Simulation summary

When the band of the O-H stretch of OH bonded to Si (the higher in wavenumber of 2 such; one mode per cell) at the reacting site after the step O-SiMe3* + Al2Me6 → O-Al2Me5* + SiMe4 (earlier: SiMe3(NMe2) binds at O-H and loses NMe2 as HNMe2) on α-cristobalite SiO2(101) with 4.9 single silanols per nm² (1.6 nm² cell) is calculated with DFT (PBEsol) (remark: not checked against measurements; the product may have lower forms), the out-of-plane IR intensity per cell is 31 km/mol.